HSE06 predicts that wurtzite AlN with Hf on 2.08% of the cation sites and C on 2.08% of the anion sites (stress-free, one quasi-random Al47HfCN47 cell) (remark: the same calculation in r2SCAN+rVV10 missed its lab check) has an optical permittivity perpendicular to c of 4.23 and an optical permittivity along c of 4.45.